harmonic transition-state theory on RPBE//rev-vdW-DF2 predicts that the reaction TiI4* → TiI3* + I* on Si-terminated C54-TiSi2(111) precovered with 10.3 Cl per nm² (1.36 nm² cell) (remark: the layer has a lower arrangement that the search missed; the surface itself rearranges; counts from the reactant's rearranged layer; the top may be too high, as its layer is in a higher form than the reactant's; may include a further rebuilding of the surface; may be too fast, as any rise to the separated fragments isn't counted) has a log10 γ (reaction probability per gas-phase collision with the surface, no blocking by the layer, 300 °C) of -24.3.
ωB97M-V/SMD//B3LYP-D4 gives the aqueous cleavage of the Si-N bond of SiF3-NH2 (a cluster model of silicon nitride) by acid hydrolysis with H3O⁺ (3 further explicit waters, etchant at 1 mol/L, associative path) (remark: this method missed its lab check; probably too high, as the hydronium must stay beside the bond; ωB97M-V's Si-N barriers are far below those from measured etch rates) a ΔG‡ at 25 °C (maximum rise in G from the reactants or any prior on- or off-path minimum) of 59.8 kJ/mol and a lg(k/s⁻¹) per bond from Eyring theory at 25 °C and c(etchant) = 1 mol/L of 2.3.
ωB97M-V//ωB97X-D3(BJ) predicts that gaseous C6H2F3 (SMILES Fc1[c]c(F)cc(F)c1) (remark: not checked against measurements) has an adiabatic electron affinity of 2.67 eV.
DFT-r2SCAN predicts that an O atom (bonded to 2 In and 2 Ga; 3.13 Å from the defect) at interstitial H (charge -1; as H on metal; nearest metals In at 1.8 Å, In at 2.1 Å, Ga at 3.3 Å, Zn at 3.4 Å and In at 3.6 Å) in amorphous In-Ga-Zn oxide (In:Ga:Zn = 2:2:1) (remark: not checked against measurements; a learned potential made the glass; usually not the lowest form at this charge; without the cell's charged background, about 0.2 eV higher per unit of positive charge; with the core hole its sign may differ) has an initial-state contribution to the O 1s binding energy shift from the average over O atoms in the defect-free film of 0.25 eV and an initial-state O 1s core-level shift (CLS) from the same atom's binding energy in the pristine structure of -0.32 eV.
optB88-vdW//rev-vdW-DF2 predicts that the Ni(PF3)4–NiSi(010) adsorption system (nickel/silicon surface termination, Miller indices in the b < a < c setting) (remark: the same calculation in rev-vdW-DF2 missed its lab check on binding energies; the surface itself rearranges) has a harmonic ΔG_ads at 200 °C, 10 Pa of 0.80 eV, a harmonic ΔG_ads at 300 °C, 10 Pa of 1.07 eV and a harmonic ΔG_ads at 400 °C, 10 Pa of 1.34 eV.
DFT-HSE06 predicts that interstitial boron diffusion in monoclinic hafnia (path: the lowest for long-range travel along one line, charge +3) (remark: a rival form or path lies close; not checked against measurements) has a lowest eigenvalue of the saddle-point elastic dipole tensor relative to the orientation-averaged ground state (positive for lattice expansion) of -14.1 eV, an intermediate principal component of the activation elastic dipole, saddle point minus orientation-averaged ground state (positive if it expands the crystal) of -5.5 eV and a maximum eigenvalue of the elastic dipole difference P_saddle − ⟨P_gs⟩, with ⟨ ⟩ the average over orientations (positive = expansive) of 5.9 eV.
RPBE predicts that carbon at an interstitial site (C_i) in purple gold (AuAl2) in Fm-3m (remark: not checked against measurements) has an E_f − E_f,min for C sites, Au-rich limit bounded by zero native defect formation energy of 0.00 eV, an E_f − E_f,min for C sites, Al-rich limit bounded by zero native defect formation energy of 0.92 eV and a relative formation energy of C (most stable site = 0) at chemical potentials midway between the two limits of 0.16 eV.
r2SCAN with semicore states gives an O atom (bonded to 1 In, 2 Ga and 1 Zn at 1.86 to 2.17 Å) in amorphous InGaZnO4 (defect-free, quenched sample 8) (remark: such values missed their lab check; a learned potential made the glass) a NQCC C_Q for ¹⁷O of 2.71 MHz.
DFT-HSE06 gives YMgTl in P-62m (r2SCAN structure) an average Fermi velocity of 5.52 ×10⁵ m/s.
ωB97X-D3(BJ) predicts that gaseous OsF4⁻ (quartet, anion of: osmium tetrafluoride) has an Os Hirshfeld charge of 0.27 e, a Hirshfeld charge q(F) per atom of -0.32 e, a Hirshfeld spin on Os of 2.47 and a spin population (Hirshfeld) of each fluorine atom of 0.13.
r2SCAN+rVV10 gives an unsupported 6-cation-layer HfO2 (101) slab cleaved from the tetragonal P42/nmc phase (indexed on a 3.6 × 3.6 × 5.2 Å cell, bare, doped with 2 In for Hf and 1 O vacancy per 45 Å² cell, dopants in the middle layers) (remark: not checked against measurements; the doped film is only metastable; the k-mesh can miss a band edge) an ionization energy (IE) on the side with the higher vacuum energy of 7.15 eV, a depth of the valence band maximum below the lower of the two surface vacuum levels of 6.48 eV, an E_EA on the high-vacuum-level side of the film of 3.53 eV, an electron affinity (E_vac − E_C), lower-E_vac surface of 2.86 eV and a theoretical bandgap (counting any surface states) of 3.62 eV.
DFT-r2SCAN gives GaN:Sn (P63mc, [Sn] = 2.7×10²¹ cm⁻³, 6.25% of Ga sites) (periodic array of neutral dopants, at the undoped r2SCAN lattice, no spin-orbit coupling) (remark: not checked against measurements) a number of free electrons per dopant atom of 1.
transition-state theory on r2SCAN+rVV10 gives the reaction AlCl3 → AlCl2* + Cl* at a full inhibitor layer of aniline (bound by aniline → C6H6N* + ½ H2; 1.9 per nm²) on pristine Ru(0001) (1.57 nm² cell, gas at 10 Pa) (remark: not checked against measurements; an unconfirmed saddle; with estimated vibrations) an activation energy for reaction out of the adsorbed state from the Arrhenius equation at 250 °C of 0.20 eV, a log10 of the prefactor of the reaction from the adsorbed state in s⁻¹ at 250 °C of 13.1, a lg(k/s⁻¹) for the reaction starting from the adsorbed state, 250 °C of 11.1, a log10(k_−1/s⁻¹) for the reverse step at 250 °C of 0.6 and a log10 of the reaction probability at 250 °C of 0.0.
r2SCAN+rVV10 predicts that SiF4 adsorbed on bare Ni(111) (coverage 1.20 per nm², intact) has a closest nonbonded contact between adsorbate F and surface Ni of 2.99 Å and a largest change in Si–F bond distance upon adsorption of 0.004 Å.
HSE06+D3(BJ)//r2SCAN+rVV10 predicts that Ru_2 cluster on Si(111):H with each top-layer Si atom bonded to one H (lowest form found, including any reaction with the surface) (remark: the same calculation in r2SCAN+rVV10 missed its lab check; it reacts with the surface, and a lower structure may well be missing) has an energy gain per atom on clustering of isolated adatoms (positive if clustering is favorable) of 0.52 eV and an average energy per atom needed to remove all atoms of the cluster from the surface to vacuum as free atoms of 4.07 eV.
r2SCAN+rVV10 gives a pseudomorphic Cu film on V(110) (3 monolayers) (remark: the slab's magnetism may be an artefact) an electronic work function (EWF) of 4.69 eV, a shortest interfacial bond length to substrate V of 2.54 Å, a net atomic charge from Bader analysis, per first-layer atom of -0.30 e, a magnitude of the topmost atomic layer's Hirshfeld magnetic moment per atom (spin only) of 0.00 μ_B and a d-band centre of the outermost atomic layer, referenced to the Fermi energy of -2.34 eV.